With r2SCAN+U, we obtain for Cu5MgO8 [I-4m2, no. 119] an enthalpy of formation of -0.92 eV per atom. Calculations on MnFe2Ge3 [Cmmm] with r2SCAN yield an enthalpy of formation of -0.04 eV per atom. With r2SCAN, we obtain for Zr5InPb3 [P63/mcm] an enthalpy of formation of -0.41 eV per atom. Calculations on Hf5C4N [R-3m, no. 166] with r2SCAN yield an enthalpy of formation of -1.29 eV per atom. With r2SCAN, we obtain for Nb8Re [I4/mmm, no. 139] an enthalpy of formation of -0.10 eV per atom. Calculations on Zr3Tc2Pd [P4/mmm, no. 123] with r2SCAN yield an enthalpy of formation of -0.58 eV per atom. Calculations on 1H-CaAlSi with rev-vdW-DF2 yield an enthalpy of formation of -0.43 eV per atom. Calculations on MnFeGe [P-3m1, no. 164] with r2SCAN yield an enthalpy of formation of -0.06 eV per atom.